Q: What does MGGAC give for CaInF6 (space group Fm-3m)?
A: The density of states within about 0.2 eV of the Fermi energy is 1.757 states/eV per atom.

Q: What does HSE06 give for Co2FeZn (space group P4/mmm) (remark: doubtful: it relaxed to a cell whose proportions differ from the given one's by over 8%)?
A: The density of states within about 0.2 eV of the Fermi energy is 0.275 states/eV per atom, the near-EF spin polarization is -12.53 %, the Hill shear modulus is 57.00 GPa, the VRH-averaged elastic modulus E is 148.9 GPa, the elastic stiffness c11 is 273.9 GPa and the elastic stiffness c12 is -13.00 GPa.